Computed values

compound & system & method & remark & maximum energy along the proposed reaction path, relative to the gas-phase reactant [eV] \\
\hline
Si2H6(ads) → SiH3SiH2(ads) + H(ads) on iPr-amd-precovered (1.3 nm⁻²) Ni/Si-terminated NiSi(111) & 1.54 nm² cell, iPr-amd: N,N'-diisopropylacetamidinate & RPBE//rev-vdW-DF2 & the layer rearranges into a higher form than its reference, and a lower one may exist; the barrier may be far too high, as the top wasn't joined to the reactant; any barrier to entering the layer is left out; no saddle, as the path falls straight to the products & 1.06 \\